First-principles data

When ReNiSn (space group F-43m) is calculated with r²SCAN, the density of states N(E) averaged over approximately E_F ± 0.2 eV is 0.435 states/eV per atom, the mean Fermi velocity ⟨v_F⟩ is 4.835 10⁵ m/s, the spin polarisation in the vicinity of the Fermi level is 20.14 %, the arithmetic mean of the Voigt and Reuss shear moduli is 59.58 GPa, the Young's modulus (Voigt–Reuss–Hill average) is 159.2 GPa and the elastic constant C11 is 241.7 GPa.